Calculated properties

We ran HSE06 on the (100) surface of Rb2Pt(CN)4 in Imma (ending in half a plane of Rb over N, from the bulk band edges) and found that its E_vac − E_CBM is 1.93 eV.
We ran r2SCAN with HSE06 band edges on N on Se's site in CuBSeS in Cc (in the growth that favours it most) and found that its defect formation energy of the 0 charge state for EF at the valence band edge is 3.27 eV and its defect formation energy of the -1 charge state for EF at the valence band edge is 3.34 eV.
When Nb on Cu's site in CuNbO3 in C2/m (site 4g at 0 0.15 0) is calculated with HSE06 (remark: further charges may be stable), the (4+/3+) thermodynamic transition level above the valence band edge is 0.19 eV, the (4+/3+) thermodynamic transition level below the conduction band edge is 2.02 eV, the (3+/2+) thermodynamic transition level above the valence band edge is 1.41 eV and the (3+/2+) thermodynamic transition level below the conduction band edge is 0.79 eV.
We ran r2SCAN on a S-for-N substitution neighboring a Sc-for-Al substitution in wurtzite aluminum nitride in P6₃mc (remark: at or just beyond a band edge in HSE06) and found that its (0/-) thermodynamic transition level above the valence band edge is 5.06 eV.
When the (001) surface of PdCrTeO6 in P42nm (ending in half a plane of TeO2 over PdO2) is calculated with r2SCAN, the work function φ is 6.09 eV.
We ran r2SCAN with HSE06 band edges on Fe on Sn's site in MgSn2O5 in Cmcm (remark: further charges may be stable) and found that its ZPL for capture of a valence-band hole (initial charge state -1) is 2.13 eV, its Franck–Condon relaxation energy on hole trapping by the -1 charge state is 0.84 eV, its avg. phonon energy (h⁺ capture at q = -1) is 60 meV, its lower bound on the Huang–Rhys factor S for hole capture in charge state -1 is 13.9, its classical NMP hole-capture barrier (initial charge state -1) is 0.50 eV and its luminescence band maximum for radiative capture of a hole by the defect with charge -1 is 1.29 eV.
When trigonal Mn₂ZnO₈ in P3̄ is calculated with r2SCAN+rVV10, the layer height h from lowest to highest nucleus is 6.60 Å, the layer strain upon isolation from the bulk is -0.5 %, the layer-to-layer distance in the crystal is 6.82 Å and the minimum interatomic separation between neighbouring layers is 2.88 Å.
We ran HSE06 on a learned potential's paths on Al migration by the vacancy mechanism in rhombohedral Al4C3 in R-3m (charge: 3, path: the easiest) and found that its diffusion barrier is 0.76 eV.
When N vacancy in Ge3N4 in P31c (site 6c at 0.0 0.68 0.04) is calculated with r2SCAN with HSE06 band edges (remark: further charges may be stable), the photoluminescence linewidth at 300 K for recombination of a conduction-band electron with the defect in charge state +1 is 0.55 eV.
We ran RPA+ on HSE06's orbitals on vacancy-mediated F diffusion on the O sublattice in bixbyite indium sesquioxide (3+ charge state) (remark: The guest and the vacancy have formal charges of one sign, so they may repel, and be kept together only by the definition; this method missed its lab check) and found that its migration energy for three-dimensional diffusion is 1.06 eV.
When the ψ-In₂Au₃(101̄1) surface (top layer Au, then AuIn₂) is calculated with r2SCAN, the work function φ is 4.48 eV.
When a vanadium-for-Al substitution in tetragonal Al₃AgAs₂Se₂ in P4̄m2 (defect at 2f (0.5, 0.5, 0.26), synthesis conditions under which it forms most readily) is calculated with r2SCAN with HSE06 band edges (remark: further charges may be stable), the defect formation energy at mid-gap is 1.05 eV.